HSE06 run on Na₂LiMoO₃F₃ [R3] (remark: doubtful: the cell and its end members may not have kept one structure) finished: enthalpy of mixing ΔH_mix from the R3 end members Na₃MoO₃F₃ and Li₃MoO₃F₃ = 6.908 meV/atom